Calculated properties

r²SCAN gives mertieite-II (Pd8Sb3) a bulk modulus B of 146 GPa.
r²SCAN predicts that HoNiSn in P-62m, hexagonal has a modulus of rigidity of 60.0 GPa, an E of 151 GPa, a Poisson's ratio of 0.26, a theoretical density of 9.74 g/cc, a modulus of hydrostatic compression of 105 GPa and an elastic anisotropy (universal index) of 0.34.
r2SCAN shifted to the HSE06 gap + SOC predicts that BaUON2 in P4/mmm, tetragonal has a refractive index for 589 nm light polarised normal to the c axis of 3.30 and a nc(589 nm) of 2.60.
r²SCAN predicts that Cu2ZnTeO6 in C2/c, monoclinic has a net magnetization of 0.00 μ_B/atom.
r2SCAN+rVV10 predicts that Tl3Ce3GeSe8 in R-3m, rhombohedral has a largest magnetic moment from the spin density integrated over an atomic sphere of 0.43 μ_B.
r²SCAN gives Sr2NiAs2 in C2/m a worst-axis resistivity scaling figure of merit ρ0 × λ of 130 ×10⁻¹⁶ Ω m².
r²SCAN gives SrRhF6 in R-3, rhombohedral a stiffness matrix element C15 of 8.5 GPa.
r2SCAN+rVV10 predicts that Sm2TbIn3Te6 in C2/m, monoclinic has a DOS at the Fermi level (SOC included) of 0.02 per eV per atom.
r²SCAN predicts that Cu2FeGeS4 in I-42m, tetragonal has a calculated minimum direct band gap of 0.85 eV.
r2SCAN+U+rVV10 gives BaMnCl6 in C2/c, monoclinic a local magnetic moment on Mn of 3.15 μ_B.
HSE predicts that Ca2NiCoN2 in P42/mnm, tetragonal has a calculated minimum direct band gap of 0.84 eV.
r²SCAN predicts that Y2ScMg3 in P4/mmm has a net magnetization of 0.03 μ_B/atom.